First-principles data

Calculations on FeTeS (P21/c, monoclinic) with DFT (LDA) (remark: doubtful) yield an electronic density of states near the Fermi level (within about 0.4 eV) of 0.553 states/eV per atom. With DFT-PBE, we obtain for a neutral N vacancy (next to 2 Nb and 4 V) in NbVN2 (Pmma, orthorhombic) (calculated in a cell of 32 atoms) an electronic density of states near the Fermi level (within about 0.4 eV) of 0.462 states/eV per atom. With r²SCAN+rVV10, we obtain for a neutral Al vacancy in gamma-titanium aluminide (calculated in a cell of 32 atoms) an electronic density of states near the Fermi level (within about 0.4 eV) of 0.837 states/eV per atom. With DFT-PBEsol, we obtain for C11b Cr2Al (I4/mmm) an electronic density of states near the Fermi level (within about 0.4 eV) of 0.770 states/eV per atom. With r²SCAN+D3(BJ), we obtain for a Nb dopant on a Ti site (site 7 of 7) in HfTi7Si8 (Pm, monoclinic) (on 1 of 14 sublattice sites) an electronic density of states near the Fermi level (within about 0.4 eV) of 0.363 states/eV per atom. With DFT (r2SCAN), we obtain for Hf3Zr5C2N6 (Pm) an electronic density of states near the Fermi level (within about 0.4 eV) of 0.269 states/eV per atom and a mixing enthalpy with respect to R-3m Hf4CN3 and R-3m Zr4CN3 of 5.437 meV/atom. Calculations on a Sb dopant on a Se site (site 1 of 2) in TiNbW2S4Se4 (P-6m2, hexagonal) (6.25% Sb substitution) with DFT-PBEsol yield an electronic density of states near the Fermi level (within about 0.4 eV) of 0.464 states/eV per atom. With optB88-vdW, we obtain for neutral interstitial Li in Ga2NP (R3m, rhombohedral) (calculated in a cell of 28 atoms) an electronic density of states near the Fermi level (within about 0.4 eV) of 0.082 states/eV per atom. With DFT (r2SCAN), we obtain for a Ta dopant on a W site (site 1 of 4) in TiW7 (Cmmm, orthorhombic) (14.3% Ta substitution) an electronic density of states near the Fermi level (within about 0.4 eV) of 0.640 states/eV per atom. With DFT (r2SCAN), we obtain for SrPt3O4 (Pm-3n, cubic) an electronic density of states near the Fermi level (within about 0.4 eV) of 0.199 states/eV per atom. Calculations on Hf3Ge2 (P4/mbm, tetragonal) with DFT-PBEsol yield an electronic density of states near the Fermi level (within about 0.4 eV) of 0.624 states/eV per atom. With LAK, we obtain for zirconium mononitride (ZrN) (Immm, orthorhombic) an electronic density of states near the Fermi level (within about 0.4 eV) of 0.323 states/eV per atom. Calculations on a neutral Ca vacancy in CaNi2Si2 (I4/mmm) (25-atom cell) with DFT-PBE yield an electronic density of states near the Fermi level (within about 0.4 eV) of 0.618 states/eV per atom. With optB86b-vdW, we obtain for Ge4O2SeTe (Pm, monoclinic) an electronic density of states near the Fermi level (within about 0.4 eV) of 0.054 states/eV per atom. With DFT-PBEsol, we obtain for an Au dopant on a Co site in CoCuBC (Amm2, orthorhombic) (on 1 of 8 sublattice sites) an electronic density of states near the Fermi level (within about 0.4 eV) of 0.451 states/eV per atom. With DFT-PBEsol, we obtain for an Ag dopant on a Ru site in TaRu2Al (P4/mmm, tetragonal) (on 1 of 16 sublattice sites) (remark: doubtful: the average over energy may be far from the value at the Fermi level itself, and can even change the other way) an electronic density of states near the Fermi level (within about 0.4 eV) of 0.324 states/eV per atom. Calculations on a C dopant on a N site (site 1 of 4) in CrMoN2 (P3m1, trigonal) (25% C substitution) with DFT (r2SCAN) (remark: doubtful) yield an electronic density of states near the Fermi level (within about 0.4 eV) of 0.453 states/eV per atom. Calculations on a Fe dopant on a Co site in Co2Al3 (C2/m, monoclinic) (16.7% Fe substitution) with DFT-PBEsol yield an electronic density of states near the Fermi level (within about 0.4 eV) of 0.583 states/eV per atom. Calculations on Si7C (C2/m) with GFN1-xTB (tight binding) yield an electronic density of states near the Fermi level (within about 0.4 eV) of 0.119 states/eV per atom. With DFT-PBEsol, we obtain for a Sb dopant on a Zr site in a sheet of TiZrNTe2 (on 1 of 7 sublattice sites) an electronic density of states near the Fermi level (within about 0.4 eV) of 0.456 states/eV per atom. Calculations on a S dopant on a N site in Ti2MoCN2 (P-6m2, hexagonal) (on 1 of 8 sublattice sites) with DFT (LDA) yield an electronic density of states near the Fermi level (within about 0.4 eV) of 0.557 states/eV per atom. Calculations on a neutral Fe-on-Co antisite in Co3NiFe8 (Pm-3m, cubic) (calculated in a cell of 24 atoms) with DFT-PBEsol yield an electronic density of states near the Fermi level (within about 0.4 eV) of 0.979 states/eV per atom, a spin polarisation of the electronic states near the Fermi level of -40.28 %, a cell spin magnetic moment of 54.22 Bohr magnetons and a maximum site-projected spin moment of 2.704 Bohr magnetons. With DFT-PBE, we obtain for Pt2In3Sn (R3m, rhombohedral) an electronic density of states near the Fermi level (within about 0.4 eV) of 0.395 states/eV per atom. Calculations on a neutral Os vacancy in B2 TiOs (Pm-3m) (32-atom cell) with DFT (LDA) yield an electronic density of states near the Fermi level (within about 0.4 eV) of 0.305 states/eV per atom.